{"compound": "Si: the Si(001) surface with 1 Cl, 1 P and 4 H added, structure f99172", "method": "r2SCAN", "E_rel (start = 0) [eV]": -1.20}